AlGa₅Se₃S₃, sheet; GGA-PBEsol; maximum zone-centre vibrational frequency of the computational cell 416.1 1/cm; ΔE_mix vs. isostructural 2D Ga₂SeS and 2D Al₂SeS -2.807 meV per atom
monoclinic HfO₂ (010), 10.4 Å thick film; PBE0@PBE; valence band maximum below the vacuum level 5.28 eV
α-cristobalite SiO₂ (001), 8.8 Å thick film; HSE06 hybrid DFT; computed E_gap 5.39 eV [observed: bulk SiO2 (quartz, P3121): band gap 9.0 eV (approximate)]
MgZn in No. 51; PET-OMAD-S (machine-learned potential); cell volume per atom 17.2 Å3/atom